Simulation summary

Task: estimate the r²SCAN on r²SCAN+rVV10 geometries result for an O atom (bonded to C and Ir; one of 3 alike) of intact adsorbed Ir(acac)3 on clean Ir(111) surface (at a coverage of 0.63/nm²) (remark: a charge-transfer final state, so the main line may lie higher).
Answer: Bader charge of O with the core hole (hole charge included) -0.71 e and adsorbate Bader electron gain in the core-hole state (overstates charge transfer) 0.83

Task: estimate the DD-PBE0 on HSE06 geometries result for the La-Y pair (La_Hf–Y_Hf) in monoclinic hafnium oxide (charge -1, spin 1/2, about C1 symmetry, nucleus: O with 1 Hf at 2.06 Å, 1 O at 2.13 Å, 1 Y at 2.17 Å and 1 La at 2.30 Å, with the most spin) (remark: this charge is never the stable one).
Answer: ¹⁷O isotropic hyperfine coupling constant -50.0 MHz, anisotropic ¹⁷O hyperfine coupling constant b (A∥ = a + 2b) -88.1 MHz, CQ(¹⁷O) -9.55 MHz and Voronoi spin population of the atom 0.537 electrons

Q: What does HSE06 give for La on Zr's site next to N on O's site in ZrSiO4 [I41/amd] (charge +1, spin 1/2, about C1 symmetry, nucleus: Zr with 7 O at 2.04 to 2.50 Å and 1 N at 2.26 Å, 2.26 Å from the atom with the most spin) (remark: a lower, rearranged state exists; the isotropic part lacks core polarization)?
A: The axial hyperfine parameter b of ⁹¹Zr (defined by A∥ = a + 2b) is -2.53 MHz.

Q: What does r²SCAN give for vacancy-assisted diffusion of substitutional B on C sites in rock-salt tantalum carbide [Fm-3m] (path: the lowest for long-range travel) (remark: not checked against measurements)?
A: The migration energy is 4.33 eV.